DFT results

According to TASK, W replacing Hf near the interface of an amorphous HfO2 layer on amorphous InGa3Zn2O8 (interface 2, depth 0.6 Å into a-HfO2, 6 oxygen neighbors) (remark: one site in one model; shallow levels aren't counted) has a stable charge with the Fermi level at the VBM of amorphous InGa3Zn2O8 of 2 e and a stable charge with the Fermi level at the CBM of amorphous InGa3Zn2O8 of 1 e.
According to HISS, an O vacancy with added 2 H near the interface of amorphous Al2O3 on amorphous InGa3Zn2O8 (1.1 Å into the amorphous InGa3Zn2O8 from interface 1) (remark: one site in one model; shallow levels aren't counted; the passivant doesn't stay bonded at the defect; includes a wider rearrangement of the stack) has a stable charge with the Fermi level at the VBM of amorphous InGa3Zn2O8 of 4 e and a stable charge with the Fermi level at the CBM of amorphous InGa3Zn2O8 of 2 e.